Crystal; Symmetry; Method; Magnetic moment [μB/atom]
PaPt2Al; P63/mmc; DFT-r2SCAN; 0.00
inverse spinel Mg2TiO4; Imma, No. 74; DFT-r2SCAN; 0.00
Ta4AlGe; I422, No. 97; DFT-r2SCAN; 0.00
Zr2CoNi; Fm-3m, No. 225; DFT-r2SCAN; 0.04
KSn(SO4)F; P-1, No. 2; r2SCAN+rVV10; 0.00
AgIrTe4; P2/m, No. 10; DFT-r2SCAN; 0.00
Ti4SiN3; P6_3/mmc, No. 194; r2SCAN+rVV10; 0.00
AgHg2BS4; Pmn2_1, No. 31; DFT-r2SCAN; 0.00